Calculated properties

| Crystal | Case | Functional | Remark | Shortest H–N interatomic distance involving the solute [angstrom] | Bader charge on the H solute atom [e] | Voronoi volume V$_V$ of solute H [Å^3] |
|---|---|---|---|---|---|---|
| H at the coincidence-site interface formed by Cu(111) and wurtzite-type AlN(000$\bar{1}$) with N termination | most stable site, one solute atom per 0.72 nm², matched at 13:9 surface cells, rotated by 13.9°, AlN strained by -2.2% and -2.2% | r2SCAN | an idealized interface, with no sites tried inside the AlN | 1.02 | 0.35 | 14.3 |